First-principles data

Calculations on the gas-phase dissociative ionization e⁻ + MoCp(OH) → MoCp + OH⁺ + 2 e⁻ with r²SCAN-D4//ωB97X-D3(BJ) (remark: not checked against measurements) yield a thermodynamic threshold energy at 0 K of 18.22 eV.